DFT results

## Σ3 (55-1)//(117) asymmetric [1-10] tilt boundary of a rock-salt MgO bicrystal
HSE06 results
remark: from thin grains and few k-points, so it can be tenths of an eV off; the two grains' band edges are offset, which narrows the gap
computed band-gap energy: 4.35 eV
highest occupied state energy referenced to the bulk valence-band maximum: 0.27 eV
lowest unoccupied level relative to the bulk conduction band minimum: -1.30 eV

## Σ35 (513)[11-2] symmetric tilt grain boundary in diamond-cubic Ge
HSE06 results
remark: from thin grains and few k-points, so it can be tenths of an eV off
computed band-gap energy: 1.02 eV
highest occupied state energy referenced to the bulk valence-band maximum: -0.08 eV
lowest unoccupied level relative to the bulk conduction band minimum: 0.23 eV

## (-311) twin boundary of monoclinic HfO$_{2}$
PBEsol results
remark: from thin grains and few k-points, so it can be tenths of an eV off; the two grains' band edges are offset, which narrows the gap
computed band-gap energy: 3.69 eV

## Si (space group Fd-3m), under a constant hydrostatic pressure of 8 GPa, in shear on (111) along [11-2], other stresses relaxed, stress and strain counted from the hydrostatic state
HSE06 on r2SCAN geometries results
remark: on a coarse k-mesh that may miss the band edges
energy gap E$_{g}$ at the strain of maximum r2SCAN stress: 0.00 eV

## C (space group Fd-3m), ordered alloy with Sn on 1 of 16 C sites, neutral C15Sn cell of symmetry F-43m, in tension along [111], other stresses relaxed
HSE06 on r2SCAN geometries results
remark: on a coarse k-mesh that may miss the band edges
E$_{g}$ at the highest stress reached in r2SCAN (highest filled to lowest empty state, 0 if the impurity supplies carriers): 2.16 eV